At the MACE-MPA-0+D3(BJ) (machine-learned potential) level, ordered In$_{0.5}$Ga$_{0.5}$Se (P$\bar{3}$m1, #164) shows a formation enthalpy of -0.53 eV atom⁻¹.
At the DFT-PBEsol level, the (100) facet of scandium oxide (C2/m, #12) (t$_{film}$ = 22.5 Å) shows an IP of 6.54 eV.
According to DFT-r2SCAN, the (010) facet of ordered In$_{0.8}$Al$_{0.2}$Sb (Cm, #8) (t$_{film}$ = 4.6 Å) has a specific surface energy of 0.39 J m⁻².
According to r2SCAN+rVV10, the (110) surface of Ta2W (P4/mmm) (4.6 Å film) has a computed bandgap of 0.00 eV.
At the DFT-PBE level, Hf$_{Sn}$ in 2H-tin disulfide (P$\bar{3}$m1, #164) (1 out of 9) (remark: doubtful: it includes the strain energy of another functional's geometry) shows an energy of substitution of -3.39 eV.
According to HSE06@PBE, the (110) facet of ordered Ge$_{0.5}$Si$_{0.5}$O$_{2}$ (I4$_{1}$md, #109) (t$_{film}$ = 4.3 Å) has a computed smallest valence-to-conduction band gap at the same k-point of 4.999 eV.
According to PBE+U, the (101) facet of cupric oxide (P4$_{2}$/mmc, #131) (t$_{film}$ = 10.3 Å) (remark: doubtful: it includes the strain energy of another functional's geometry) has a specific surface energy of 0.84 J m⁻².
According to DFT-r2SCAN, In$_{Zn}$ (8-fold site) in V$_{4}$Zn$_{5}$ (I4/mmm, #139) (dopant: In, 20%) (remark: doubtful: the average over energy may be far from the value at the Fermi level itself, and can even change the other way) has an average DOS within approximately ±0.4 eV of the Fermi level of 0.561 states/eV per atom.
At the DFT-PBEsol level, Ge$_{3}$Ti$_{2}$Zn$_{3}$ (C2/m, #12) shows a cell length a of 9.404 Å, a b of 3.703 Å and a unit-cell edge length c of 7.449 Å.
At the DFT-r2SCAN level, the (010) facet of AsNbPTa (Pc, #7) (t$_{film}$ = 14.3 Å) shows an electron affinity (EA) of 4.11 eV.
According to HSE06@PBE, the (11$\bar{2}$0) facet of ordered GaP$_{0.5}$As$_{0.5}$ (P3m1, #156) (t$_{film}$ = 7.8 Å) has an IP of 5.72 eV.
At the DFT-r2SCAN level, Fe$_{3}$Li$_{3}$O$_{8}$Te (R$\bar{3}$m, #166) (remark: doubtful) shows an average DOS within approximately ±0.4 eV of the Fermi level of 0.234 states/eV per atom and an electron spin polarization in an energy window around E$_{F}$ of -99.99 %.
At the DFT-PBE level, the (100) facet of tetragonal tungsten trioxide (P4/ncc, #130) (t$_{film}$ = 13.2 Å) (remark: doubtful: it includes the strain energy of another functional's geometry) shows a specific surface energy of 0.79 J m⁻².
At the DFT-PBE level, the (010) facet of AlGaInP$_{3}$ (Cm, #8) (t$_{film}$ = 8.0 Å) shows a specific surface energy of 0.70 J m⁻².
At the PBE+D3(BJ) level, a sheet of 4H-NbSe2 (P-6m2) (5 layers) shows an energy of cleavage of 0.65 J m⁻².
At the SevenNet-l3i5 (machine-learned potential) level, Sn substituting for Bi (site 1 of 3) in a sheet of Bi3SbSe3Te3 (1 in 6) shows an energy of substitution of -0.03 eV.
According to RPBE, a nanosheet of ordered InSe$_{0.5}$S$_{0.5}$ (remark: doubtful) has an electron affinity (EA) of 4.56 eV.
According to rVV10, Ge$_{3}$MgO$_{6}$Sn$_{2}$ (Pmm2, #25) has a directionally averaged hole effective mass (harmonic mean) of 0.883 m0 and a highest phonon frequency at q = 0 for the cell used in the calculation of 627.2 cm-1.
At the PBE+U level, the (001) surface of NiWO4 (P2/c) (9.7 Å film) shows a maximum local spin moment of 1.753 μB.
According to rVV10, corundum-type indium oxide (remark: doubtful: it includes the strain energy of another functional's geometry) has a formation enthalpy of -1.71 eV atom⁻¹. When In2O3 (R-3c) is measured, the formation enthalpy is -925.92 kJ/mol (α, 298 K).
At the PBE+SOC level, a (110) film of HfRu (about 9 Å thick, with Al for the outermost Hf) shows an E$_{vac}$ − E$_{F}$ of 4.36 eV.
At the revTPSS level, Cd$_{2}$GeLi$_{4}$O$_{8}$Si (C2, #5) (remark: doubtful: it includes the strain energy of another functional's geometry) shows a mixing energy relative to Li$_{2}$CdGeO$_{4}$ and Li$_{2}$CdSiO$_{4}$ in the C2221 structure of 1.064 meV atom⁻¹.
At the DFT-PBEsol level, neutral antisite chromium on the tellurium sublattice (site 2 of 4) in a sheet of Cr₂VSeSTe₄ (supercell size: 27 atoms) (remark: not the ground state; doubtful) shows an E$_{vac}$ − E$_{F}$ of 4.76 eV.
At the DFT-PBEsol level, BaTa2O6 (Pbam) (remark: without LO-TO splitting) shows a maximum zone-center phonon frequency (no LO-TO splitting) of 825 cm-1.
At the DFT-PBE level, Al$_{2}$As$_{4}$In$_{3}$Sb (R3m, #160) shows a lowest optical-branch frequency at the BZ center (negative for an imaginary mode) of 28.38 cm-1.
At the DFT-r2SCAN level, the (010) facet of Al$_{2}$As$_{4}$Ga$_{3}$Sb (Imm2, #44) (t$_{film}$ = 6.2 Å) shows an IP of 5.02 eV.
At the AM05 level, a neutral Ba interstitial in Ba7Ga4As9 (Pmmn) (40-atom cell) shows an average DOS within approximately ±0.4 eV of the Fermi level of 0.141 states/eV per atom.
According to DFT-PBE, the (110) facet of GePb (F$\bar{4}$3m, #216) (t$_{film}$ = 4.6 Å) has a specific surface energy of 0.40 J m⁻².
According to DFT-PBEsol, the (110) facet of gallium phosphide (t$_{film}$ = 21.1 Å) has an average distance from each atom to its closest neighbor of 2.343 Å, a z$_{max}$ − z$_{min}$ of the slab's atomic positions of 19.64 Å and a closest atom–atom distance of 2.317 Å.
According to PBE0@PBE, Te$_{Se}$ (site 1 of 3) in HfS$_{7}$Se$_{3}$Sn$_{4}$ (P1, #1) (1 out of 6) has a computed largest energy gap near the Fermi level of 1.577 eV and a computed electronic gap between occupied and empty levels of 1.577 eV.
According to DFT-PBE, the (100) surface of TiTa2W3 (P2/m) (8.4 Å film) has a computed bandgap of 0.00 eV.
According to PET-OMat-S (machine-learned potential), Sr substituting for Y in YCoGa5 (P4/mmm) (1 in 4) has an energy of substitution of 1.57 eV.